DFT results

Within HSE06, wurtzite ZnO with Ca on 33.3% of the cation sites (stress-free, one quasi-random Zn32Ca16O48 cell) (remark: not checked against measurements) is found to have a k_t² of 21.6 %.
AlN (wurtzite), Be content 12.5% and Sn content 12.5% of cation sites (fully relaxed Al36Be6Sn6N48 supercell, one special quasi-random structure) was studied in LDA (remark: the same calculation in r2SCAN+rVV10 missed its lab check), where its k_t² equals 8.0 %.
Within HSE06, GaN (wurtzite), Zn content 16.7% and Hf content 16.7% of cation sites (fully relaxed Ga32Zn8Hf8N48 supercell, one special quasi-random structure) (remark: not checked against measurements) is found to have a k_t² of 6.9 %.
Within GGA-PBEsol, GaN (wurtzite), Sr content 4.17% and Si content 4.17% of cation sites (fully relaxed Ga44Sr2Si2N48 supercell, one special quasi-random structure) (remark: not checked against measurements) is found to have a k_t² of 1.5 %.
wurtzite AlN with Mg on 8.33% of the cation sites and Zr on 8.33% of the cation sites ((0001) film at +1% biaxial strain, one quasi-random Al40Mg4Zr4N48 cell) was studied in r2SCAN+rVV10 (remark: this method missed its lab check), where its k_t² equals 14.3 %.
Within r²SCAN, GaN (wurtzite), Ca content 8.33% and Hf content 8.33% of cation sites (film orientation (0001), +2% biaxial strain, Ga40Ca4Hf4N48 simulation cell, one quasi-random structure) (remark: not checked against measurements) is found to have a k_t² of 6.4 %.
Within GGA-PBEsol, wurtzite GaN with Mg on 16.7% of the cation sites and Zr on 16.7% of the cation sites ((0001) film at -2% biaxial strain, one quasi-random Ga32Mg8Zr8N48 cell) (remark: not checked against measurements) is found to have a k_t² of 4.3 %.
wurtzite AlN with Y on 41.7% of the cation sites (stress-free, one quasi-random Al28Y20N48 cell) was studied in HSE06 (remark: the same calculation in r2SCAN+rVV10 missed its lab check), where its k_t² equals 18.4 %.